First-principles data

Calculations on the Ga-Si pair (Ga_Al–Si_Al) in alpha-Al₂O₃ (space group R3̄c, #167) (charge -1, C3 symmetry, atom: the defect's Si, with 6 O as neighbours) with DFT-r2SCAN yield a largest wavenumber from the one-atom partial Hessian (rest of the lattice frozen) of 525 cm-1, a middle principal Einstein frequency of the atom with the rest of the lattice held fixed of 524 cm-1 and a lowest vibrational wavenumber from the single-atom partial Hessian (all other atoms frozen) of 474 cm-1.
Calculations on substitutional Pt on the Al site (Pt_Al) in InAl₇N₈ (space group Cm, #8) (alloy with ordered site occupancy, 2a crystallographic site with 4 adjacent nitrogen atoms, 1.91 Å away on average) with r2SCAN with HSE06 band edges (remark: spin-orbit coupling matters here, and is left out; less sure for a partly filled d or f shell; the host's gap may be too narrow) yield a (2+/1+) double donor level above the valence band of 0.61 eV, a (2+/1+) double donor level below the conduction band of 3.92 eV, a (1+/0) donor level above the valence band of 1.52 eV, a (1+/0) donor level below the conduction band of 3.01 eV, a (0/1-) acceptor level above the valence band of 2.64 eV and a (0/1-) acceptor level below the conduction band of 1.89 eV.
Calculations on one N2 molecule in GeO₂ with an amorphous structure with rev-vdW-DF2 on r2SCAN+rVV10 geometries (remark: not checked against measurements; a learned potential made the glass; in some cells the top is approximate, as no saddle converged) yield a median E_a for permeation (highest transition state on the easiest route through the glass vs. the free gas, n = 5 cells) of 0.78 eV and a median diffusion barrier over 5 cells (highest point on the lowest-barrier path through the glass, relative to the lowest-energy site) of 1.05 eV.
With r2SCAN+rVV10, we obtain for one H atom on a free-standing trigonal prismatic (1H) WSe₂ monolayer with one top-plane Se atom removed (remark: the highest hop lies on one face, not in the crossing) a zero-point correction to the barrier to pass through the sheet from where it lands (from above) of -0.01 eV.
Calculations on C on O's site in HfO2 (space group Pca21) (on the O site with 4 Hf neighbours at a mean 2.18 Å, net spin 0 μB at charge +6 and 1 μB at charge +5, in a metastable form at charge +6) with DD-r2SCAN (remark: it has rearranged away from the named sites; one charge is never the lowest (negative U); an unsure charge correction; a lower structure may be missing; such barriers missed their lab check, and real ones can be far lower) yield a classical barrier to hole trapping by the defect in charge state +5, from configuration-coordinate curves of 0.00 eV and a Marcus barrier for hole capture in charge state +5 of 0.00 eV.
With PBEsol + non-self-consistent spin-orbit coupling on rescaled r2SCAN geometries, we obtain for a freestanding 0.45 nm thick membrane with (101) surface orientation, made of Al₃Hf (space group I4/mmm, #139) (D0_22, 5-layer slab, both surfaces Al-terminated, cleavage plane 0.90 Å above the next Al plane, T = 300 K, transport along [11̄1̄]) (remark: not checked against measurements) a Sharvin conductance per unit width with E_F shifted by -0.2 eV of 2.89 G₀/nm, a Sharvin conductance per unit width with E_F shifted by -0.1 eV of 2.95 G₀/nm, a Sharvin conductance per unit width with E_F shifted by +0.1 eV of 5.21 G₀/nm and a Sharvin conductance per unit width with E_F shifted by +0.2 eV of 5.55 G₀/nm.
Calculations on the band of the O-H stretch of hydrogen-bonded OH bonded to Ga and In (the lower in wavenumber of 2 such; one mode per cell) at the reacting site after the step O-H* + O-WF5* → (O)2WF4* + HF (earlier: WF6 binds at O-H and loses F as HF) on amorphous InGaZnO₄ with 6.9 OH/nm² (slab model with a cell area of 1.2 nm²) with DFT-PBEsol (remark: not checked against measurements; one small patch, and a learned potential made the glass; the product may have lower forms) yield an absolute IR intensity A per cell (E-field perpendicular to the surface) of 19 km/mol.
Calculations on Hf on La's site next to N on O's site in hexagonal La2O3 (space group P-3m1) (charge +1, spin 1/2, on the O site with 6 La at a mean 2.73 Å, about C1 symmetry, nucleus: O with 1 Hf at 2.12 Å and 3 La at 2.47 to 2.58 Å, 2.63 Å from the atom with the most spin) with DFT-HSE06 (remark: this charge is never the stable one) yield an isotropic ¹⁷O HFCC of -22.1 MHz, an A_dip(¹⁷O) (A∥ = A_iso + 2A_dip) of -12.7 MHz, a ¹⁷O quadrupolar coupling constant C_Q of -1.14 MHz, an electric field gradient asymmetry parameter of 0.35, a local spin population from Voronoi analysis of 0.075 electrons and a site-projected net spin of s character (PAW sphere) of 0.003 electrons.
Calculations on an O atom (bonded to 3 Ga; 2.83 Å from the defect) at an O vacancy holding two H (charge +2; as one H on metal and a hydroxyl; the missing O was bonded to 3 Ga; nearest metals Ga at 1.7 Å, Ga at 2.1 Å, Ga at 2.9 Å, Ga at 3.3 Å and Ga at 3.4 Å) in glassy Ga₂O₃ with DFT-r2SCAN (remark: such values missed their lab check; a learned potential made the glass) yield a ¹⁷O quadrupole coupling C_Q (eQV_zz/h) of 5.79 MHz and a quadrupolar asymmetry parameter η_Q of 0.43.
Calculations on HfH(cyclo[CCHCHCHCH])CpCl adsorbed on Hf/N-terminated HfN(100) with rev-vdW-DF2 yield a length of the longest C-C bond within the adsorbed species of 1.46 Å, a Hf–Cl bond length in the adsorbate of 2.63 Å and a Hf–H bond length in the adsorbate of 1.97 Å.
Calculations on the aqueous cleavage of the Ge-Si bond of Ge(SiH3)(OH)F-SiH3 (a cluster model of SiGe) by HF (3 further explicit waters, etchant at 1 mol/L, associative path) with LC-ωPBE-D3(BJ)/SMD//B3LYP-D4 (remark: this method missed its lab check; the change with temperature is unreliable; ωB97M-V's barriers for Ge and SiGe are far above those from measured etch rates) yield a log10 of the Eyring rate constant per bond (s⁻¹) at 80 °C and 1 M etchant of -14.0.
Calculations on a Zn atom (bonded to 4 O at 1.90 to 2.00 Å) in amorphous In-Ga-Zn oxide (In:Ga:Zn = 2:1:3) (defect-free, quenched sample 6) with HSE06 on r2SCAN geometries (remark: such values missed their lab check; a learned potential made the glass) yield a ⁶⁷Zn quadrupolar coupling constant C_Q of -20.1 MHz.
Calculations on Cl diffusion along the coherent interface of Rh(111) with Ru(0001) (matched at 1:1 surface cells, rotated by 0°, Ru strained by -0.6% and -0.6%) with RPBE (remark: the same calculation in r2SCAN missed its lab check; an idealized interface) yield a substitutional Cl energy relative to the most stable Cl site there of 0.00 eV, a relative energy of the substitutional Cl–vacancy pair on Rh sites, referenced to the most stable Cl state there of 0.44 eV and a relative energy of the Cl interstitial or interstitialcy, referenced to the most stable Cl state there of 2.34 eV.
With LAK on r2SCAN+rVV10 geometries, we obtain for 2H-MoS2 (P63/mmc) with Nb on 3.12% of the Mo sites (5.8×10²⁰ cm⁻³) (bulk layered crystal, periodic array of neutral dopants, at the undoped r2SCAN+rVV10 lattice, no spin-orbit coupling) (remark: not checked against measurements) a Fermi level position below the valence band maximum of 0.298 eV and an ε_c − ε_F of 1.341 eV.
With r2SCAN-D4//ωB97X-D3(BJ), we obtain for the gas-phase formation of Ir(SiCl₃)(CO)₃ and HCl from IrCl(CO)₃ and SiHCl₃ by silylation (remark: not checked against measurements) a ΔH_rxn at 298 K of 21.9 kJ/mol.
With r2SCAN+rVV10//rev-vdW-DF2, we obtain for the dissociation of adsorbed SiI₄ into adsorbed SiI₃ and I on the Co/Si-terminated CoSi₂(110) surface (remark: not checked against measurements) a reaction energy for separately adsorbed reactants and products of -1.76 eV.
With r2SCAN+rVV10, we obtain for a short-circuited MoN(0001)/ZnO(0001)/MoN(0001) capacitor with a wurtzite film and Mo-terminated electrodes (8 cation planes thick, NiAs-type MoN strained to fit the film, single domain, planes counted from the interface that the polarization points away from) (remark: not checked against measurements; an interface reacted) an out-of-plane polar displacement of cations relative to anions in cation layer 7 of 0.55 Å and an out-of-plane polar displacement of cations relative to anions in cation layer 8 of 0.54 Å.
Calculations on a Ga atom (bonded to 3 N at 1.96 to 2.06 Å and 1 Ga at 2.76 Å; 2.3 Å from the defect's centre; 0.9 Å into the GaN from the interface at the Ga face (0001) of GaN) at an N vacancy with added F (charge 0; 2.2 Å into the GaN from the interface at the Ga face (0001) of GaN) in a stack of pseudomorphic Al₀.₂₅Ga₀.₇₅N/GaN(0001) with PBEsol ΔSCF on HSE06 geometries (remark: atoms' shifts narrowly missed their lab check; one small model of the interface; the alloy is an ordered stand-in) yield a Ga 2p chemical shift relative to the same atom in the absence of the defect of -0.31 eV, an initial-state part of the defect-induced Ga 2p BE shift (same atom, with vs. without the defect) of 0.07 eV and a final-state (screening) contribution to the Ga 2p binding energy shift relative to the same atom in the defect-free structure of -0.38 eV.
Calculations on an O atom (bonded to 3 In and 1 Zn; 2.50 Å from the defect) at an O vacancy holding two H (charge 0; as two H on metals; the missing O was bonded to 3 In and 1 Zn; nearest metals Zn at 1.9 Å, In at 2.1 Å, In at 2.2 Å, In at 2.8 Å and In at 3.0 Å) in amorphous In-Zn oxide (In:Zn = 1:1) with DFT-r2SCAN (remark: such values missed their lab check; a learned potential made the glass) yield a ¹⁷O quadrupole coupling C_Q (eQV_zz/h) of 2.31 MHz and a quadrupolar asymmetry parameter η_Q of 0.78.
Calculations on the Cl-Ta pair (Cl_S–Ta_Mo) in molybdenite (MoS₂) (space group P6₃/mmc, #194) (2H polytype, at the measured lattice, charge 0, atom: Ta with 5 S at 2.42 to 2.43 Å and 1 Cl at 2.50 Å, part of the defect) with r2SCAN ΔSCF (remark: such values missed their lab check, which had only other elements; the frozen core may make Ta's shifts 10 to 20% too large) yield a Ta 4f binding energy minus that of tantalum substituting for molybdenum in charge state -1 of 0.68 eV, an initial-state term of ΔE_B(Ta 4f) (reference: Ta on the Mo site, defect charge -1) of 0.70 eV and a final-state component of the Ta 4f CLS (vs. Ta_Mo with q = -1) of -0.02 eV.
With rev-vdW-DF2, we obtain for the reaction Si₃H₈* → SiH₃SiH₂* + SiH₃* on Co/Si-terminated CoSi(100) precovered with 1.3 iPr-amd per nm² (1.56 nm² cell, iPr-amd: N,N'-diisopropylacetamidinate) (remark: this method missed its lab check on clean surfaces' barriers; an adsorbate has partly split; an adsorbed state may be short-lived; it may split as it lands) a barrier height from the adsorbed reactant to the transition state of 0.39 eV.
Calculations on the gas-phase dissociation LaH(OEt)2 → La(OEt)2 + H with r2SCAN-D4//ωB97X-D3(BJ) (remark: not checked against measurements) yield a BDE at 0 K of 2.67 eV.
Calculations on the splitting of surface-bound MoP(PF₃)₃ into surface-bound Mo(PF₃)₃ and one phosphorus adatom on the (001) face of beta-Mo₂N terminated by molybdenum and nitrogen with optB88-vdW//rev-vdW-DF2 (remark: the same calculation in rev-vdW-DF2 missed its lab check; the program warned about an electronic state; no saddle was found on the path) yield an E_max(proposed path) − E(adsorbed reactant) of 0.18 eV.
With r2SCAN+rVV10, we obtain for the etch step CHF3(g) → CHF2 (on 1 O) + F (on 1 W) (CHF3 breaking its C-F bond) on uncovered monoclinic WO₃ (001) (in-plane supercell area: 1.08 nm2) a F-C separation at the saddle point (bond broken in the reaction) of 2.21 Å and an ω_imag at the TS, lower bound on its absolute value of 279 cm-1.
With DFT-HSE06, we obtain for Au on Ga's site in zinc-blende GaAs (space group F-43m) (charge 0, spin 1, about C3v symmetry, nucleus: Ga with 4 As at 2.45 to 2.47 Å, 3.99 Å from the atom with the most spin, mean of 6 alike) (remark: the ground state is unsure; sensitive to the k-mesh; the isotropic part lacks core polarization) a principal value of A(⁶⁹Ga) closest to zero of -2.30 MHz, an intermediate-magnitude principal value of the ⁶⁹Ga hyperfine tensor of -10.6 MHz and a ⁶⁹Ga principal hyperfine coupling constant (largest in magnitude) of -11.4 MHz.
With r2SCAN+rVV10, we obtain for a bilayer of GaSe-type GaInS2 (S-In-Ga-S from the bottom) on PtSe2 in AbC CbbC stacking (sites lettered from the bottom, anions in capitals, strained to a common lattice) (remark: not checked against measurements) an energy relative to AbC AccA stacking of 78.00 meV per unit cell, an interlayer distance between facing atomic planes of 3.780 Å and a potential step ΔV (upper minus lower vacuum) of 418.6 mV.
Calculations on one Al atom adsorbed on the Ti(0001) slab with an applied equibiaxial tensile strain of 3% with DFT-PBEsol yield a shortest interatomic distance to Ti at the top of the lowest hopping barrier of 2.54 Å, a vertical distance above the clean surface's outermost atom at the saddle of the minimum-barrier hop of 1.94 Å and an unsigned Hirshfeld spin moment of the adatom in the transition state for the easiest hop of 0.01 μ_B.
Calculations on the reaction N-H* + AlH3(NEtMe2) → N-AlH2(NEtMe2)* + H2 (first ligand exchange) on AlN(101̄0) surface with one NH₂ bonded to each topmost Al atom and one H to each topmost N atom (computational cell spanning 0.93 nm^2) with r2SCAN+rVV10 yield a ΔZPE‡ relative to the adsorbed pre-reaction complex of -0.13 eV, a zero-point energy of the transition state relative to that of the isolated reactants of -0.06 eV, a zero-point energy correction to the adsorption energy before reaction of 0.08 eV and a zero-point contribution to the reaction energy, with reactants and products each at infinite separation of -0.15 eV.
Calculations on CaAu₂ (space group Imma, #74) with RPBE + Boltzmann transport (remark: the same calculation in r2SCAN missed its lab check) yield a phonon-limited electrical resistivity along a at 295 K of 11.9 uOhm cm, a ρ_ph along the b axis at 295 K of 24.3 uOhm cm, an electron-phonon resistivity at 295 K along [001] of 14.6 uOhm cm and an average electrical resistivity over crystal directions at 295 K, phonon scattering only of 15.4 uOhm cm.
With DFT-r2SCAN, we obtain for O diffusion along the coincidence interface of Mo(110) with TiN(001) (matched at 12:10 surface cells, rotated by 26.2°, TiN strained by -1.9% and -4.1%) (remark: this method missed its lab check; an idealized interface) a segregation energy referenced to the solute's lowest-energy site in bulk Mo (negative values favor segregation) of -2.71 eV.
With RPBE//r2SCAN+rVV10, we obtain for TiO₂(110) (rutile, initially clean) following 1:2 O-to-Br exchange of 5.2 O/nm² (in-plane supercell area: 1.15 nm2) (remark: a rebuilt layer, which a real surface needn't reach; sensitive to the slab's thickness) a ΔV_vac relative to the unmodified surface, referenced to the bulk-like potential in the slab interior of 0.95 eV.
Calculations on Caᵢ diffusion in zincblende AlAs (space group F4̄3m, #216) (path: the lowest for long-range travel, charge +2) with DFT-HSE06 (remark: not checked against measurements) yield an E_mig of 1.51 eV, a pressure derivative of the migration barrier, dE_m/dP of 6.9 Å^3, a strain derivative of the migration barrier for biaxial strain in the (001) plane (tensile positive) of -34 meV/%, a smallest signed change in migration barrier per unit tensile strain over all orientations, uniaxial stress along [110] of -64 meV/% and a highest change in migration barrier per unit tensile strain over all orientations, uniaxial stress along [110] of 30 meV/%.